| Formula | Space group | Functional | Volume [Å^3/atom] |
|---|---|---|---|
| orthorhombic magnesium cadmium mercury sulfide (MgCdHg2S4) | #25 | DFT-HSE06 | 25.0 |